Simulation summary

- CrRu₂Ga₂ [#139]: MACE-MPA-0 (machine-learned potential) G_VRH 80.74 GPa, polycrystalline Young's modulus (Hill) 211.6 GPa, stiffness matrix element C11 257.5 GPa, stiffness matrix element C12 172.8 GPa, stiffness matrix element C13 136.8 GPa, stiffness matrix element C33 266.2 GPa
- NaCuMnTe₂ [#156]: GGA-PBEsol G_VRH 13.87 GPa, polycrystalline Young's modulus (Hill) 36.56 GPa, stiffness matrix element C11 63.51 GPa, stiffness matrix element C12 25.95 GPa, stiffness matrix element C13 20.30 GPa, stiffness matrix element C33 46.74 GPa
- InGaP₂ [#156], 2 + 2 superlattice: r²SCAN G_VRH 42.00 GPa, polycrystalline Young's modulus (Hill) 106.3 GPa, ν_VRH 0.265, theoretical Vickers hardness (Hv, empirical model) 6.343 GPa, polycrystalline longitudinal sound velocity 5.428 km s⁻¹, polycrystalline shear wave velocity 3.069 km s⁻¹
- TiRhCu2Ni2 [Imm2], 1 + 1 superlattice: GGA-PBEsol G_VRH 91.75 GPa, polycrystalline Young's modulus (Hill) 240.2 GPa, highest zone-center phonon frequency of the computed cell 427.3 cm⁻¹, ν_VRH 0.309, polycrystalline longitudinal sound velocity 6.029 km s⁻¹, polycrystalline shear wave velocity 3.171 km s⁻¹
- Ti₂W₄MnCo [#115], 1 + 1 superlattice: MACE-MPA-0 (machine-learned potential) G_VRH 75.68 GPa, polycrystalline Young's modulus (Hill) 204.6 GPa, highest zone-center phonon frequency of the computed cell 261.0 cm⁻¹, ν_VRH 0.351, polycrystalline longitudinal sound velocity 5.009 km s⁻¹, polycrystalline shear wave velocity 2.397 km s⁻¹
- TiCo₂CuAlGa [#26], 2 + 2 superlattice: PET-OMat-S (machine-learned potential) G_VRH 44.85 GPa, polycrystalline Young's modulus (Hill) 121.6 GPa, ν_VRH 0.356, polycrystalline longitudinal sound velocity 5.331 km s⁻¹, polycrystalline shear wave velocity 2.523 km s⁻¹, Debye temperature from elastic constants 361.3 K
- Hf₄CuZnGa₂ [#166]: SevenNet-0 (machine-learned potential) G_VRH 8.91 GPa, polycrystalline Young's modulus (Hill) 26.10 GPa, stiffness matrix element C11 148.6 GPa, stiffness matrix element C12 114.2 GPa, stiffness matrix element C13 106.0 GPa, stiffness matrix element C33 160.3 GPa
- Sc₆AsPS₄ [#47], 1 + 1 superlattice: PET-OMat-S (machine-learned potential) G_VRH 55.23 GPa, polycrystalline Young's modulus (Hill) 138.7 GPa, ν_VRH 0.255, polycrystalline longitudinal sound velocity 6.674 km s⁻¹, polycrystalline shear wave velocity 3.825 km s⁻¹, Debye temperature from elastic constants 478.6 K
- CsRbCu₂SSe [#8], 2 + 2 superlattice: PET-MAD-S 1.6 (machine-learned potential) G_VRH 8.90 GPa, polycrystalline Young's modulus (Hill) 22.65 GPa, ν_VRH 0.272, polycrystalline longitudinal sound velocity 2.745 km s⁻¹, polycrystalline shear wave velocity 1.536 km s⁻¹, Debye temperature from elastic constants 157.9 K
- TaFe₂Ni₂Zn [#44], 1 + 1 superlattice: MACE-MPA-0 (machine-learned potential) G_VRH 79.28 GPa, polycrystalline Young's modulus (Hill) 208.8 GPa, highest zone-center phonon frequency of the computed cell 363.0 cm⁻¹, ν_VRH 0.317, polycrystalline longitudinal sound velocity 5.349 km s⁻¹, polycrystalline shear wave velocity 2.768 km s⁻¹
- Au₂Zn₃Cu₃ [#59], 2 + 2 superlattice: PET-OMat-S (machine-learned potential) G_VRH 29.33 GPa, polycrystalline Young's modulus (Hill) 81.16 GPa, ν_VRH 0.384, polycrystalline longitudinal sound velocity 3.713 km s⁻¹, polycrystalline shear wave velocity 1.613 km s⁻¹, Debye temperature from elastic constants 223.1 K
- Hf₂ZnN [#63]: PET-OMat-S (machine-learned potential) G_VRH 92.39 GPa, polycrystalline Young's modulus (Hill) 230.2 GPa, highest zone-center phonon frequency of the computed cell 545.5 cm⁻¹, ν_VRH 0.246, polycrystalline longitudinal sound velocity 4.787 km s⁻¹, polycrystalline shear wave velocity 2.780 km s⁻¹
- CuPdAu2Ni2Sn4 [P3m1], 1 + 1 superlattice: PET-OMat-S (machine-learned potential) G_VRH 17.28 GPa, polycrystalline Young's modulus (Hill) 48.97 GPa, stiffness matrix element C11 117.9 GPa, stiffness matrix element C12 100.2 GPa, stiffness matrix element C13 74.37 GPa, stiffness matrix element C33 156.6 GPa
- InSn [#123], 1 + 1 superlattice: PET-OMat-S (machine-learned potential) G_VRH 12.77 GPa, polycrystalline Young's modulus (Hill) 34.79 GPa, ν_VRH 0.362, polycrystalline longitudinal sound velocity 2.909 km s⁻¹, polycrystalline shear wave velocity 1.353 km s⁻¹, Debye temperature from elastic constants 149.8 K
- HfZrTi₂Ge₈ [#25], 1 + 1 superlattice: PET-MAD-S 1.6 (machine-learned potential) G_VRH 68.43 GPa, polycrystalline Young's modulus (Hill) 168.7 GPa, ν_VRH 0.233, polycrystalline longitudinal sound velocity 5.048 km s⁻¹, polycrystalline shear wave velocity 2.979 km s⁻¹, Debye temperature from elastic constants 382.3 K
- TiRh₄ZnCdAl [#123], 1 + 1 superlattice: PET-MAD-S 1.6 (machine-learned potential) G_VRH 78.88 GPa, polycrystalline Young's modulus (Hill) 205.8 GPa, stiffness matrix element C11 283.5 GPa, stiffness matrix element C12 99.80 GPa, stiffness matrix element C13 137.1 GPa, stiffness matrix element C33 262.5 GPa
- Ru₂Co₂Cu₂AlGa [#99], 1 + 1 superlattice: PET-OMat-S (machine-learned potential) G_VRH 61.94 GPa, polycrystalline Young's modulus (Hill) 166.0 GPa, stiffness matrix element C11 189.9 GPa, stiffness matrix element C12 159.9 GPa, stiffness matrix element C13 158.5 GPa, stiffness matrix element C33 230.2 GPa
- HfTiW₄N₂ [#99], 1 + 1 superlattice: MACE-MPA-0 (machine-learned potential) G_VRH 117.9 GPa, polycrystalline Young's modulus (Hill) 311.1 GPa, highest zone-center phonon frequency of the computed cell 595.7 cm⁻¹, ν_VRH 0.319, polycrystalline longitudinal sound velocity 5.402 km s⁻¹, polycrystalline shear wave velocity 2.783 km s⁻¹
- SrAgBiS₃ [#11]: SevenNet-0+D3(BJ) (machine-learned potential) G_VRH 19.27 GPa, polycrystalline Young's modulus (Hill) 51.02 GPa, highest zone-center phonon frequency of the computed cell 271.9 cm⁻¹, ν_VRH 0.324, polycrystalline longitudinal sound velocity 3.570 km s⁻¹, polycrystalline shear wave velocity 1.821 km s⁻¹
- Ti₂Zn₃Rh₃ [#166], 1 + 1 superlattice: PET-OMat-S (machine-learned potential) G_VRH 63.95 GPa, polycrystalline Young's modulus (Hill) 170.0 GPa, ν_VRH 0.329, polycrystalline longitudinal sound velocity 5.398 km s⁻¹, polycrystalline shear wave velocity 2.724 km s⁻¹, Debye temperature from elastic constants 373.2 K
- Hf2Ti2Te3Se3 [P-1], 2 + 2 superlattice: SevenNet-l3i5 (machine-learned potential) G_VRH 22.20 GPa, polycrystalline Young's modulus (Hill) 56.70 GPa, ν_VRH 0.277, polycrystalline longitudinal sound velocity 3.138 km s⁻¹, polycrystalline shear wave velocity 1.742 km s⁻¹, Debye temperature from elastic constants 199.3 K
- Pt₆SnPb [#225], 1 + 1 superlattice: PET-OMat-S (machine-learned potential) G_VRH 45.22 GPa, polycrystalline Young's modulus (Hill) 125.2 GPa, ν_VRH 0.384, polycrystalline longitudinal sound velocity 3.640 km s⁻¹, polycrystalline shear wave velocity 1.580 km s⁻¹, Debye temperature from elastic constants 206.1 K
- MgZnSn₂Sb₄ [#17], 2 + 2 superlattice: SevenNet-0 (machine-learned potential) G_VRH 9.08 GPa, polycrystalline Young's modulus (Hill) 25.36 GPa, ν_VRH 0.397, polycrystalline longitudinal sound velocity 3.277 km s⁻¹, polycrystalline shear wave velocity 1.357 km s⁻¹, Debye temperature from elastic constants 140.7 K
- Co₃Ni [#12]: EAM (force field) G_VRH 66.20 GPa, polycrystalline Young's modulus (Hill) 176.6 GPa, ν_VRH 0.334, polycrystalline longitudinal sound velocity 5.487 km s⁻¹, polycrystalline shear wave velocity 2.742 km s⁻¹, Debye temperature from elastic constants 410.5 K